First-principles data

## SrPd2ZnGa [I-4m2], neutral Zn monovacancy, supercell of 25 atoms
r2SCAN results
density of states within about 0.4 eV of the Fermi level: 0.421 states/eV per atom

## ordered Hf0.75Ti0.25Se1.5Te0.5 [P2/m]
MS1 results
density of states within about 0.4 eV of the Fermi level: 0.243 states/eV per atom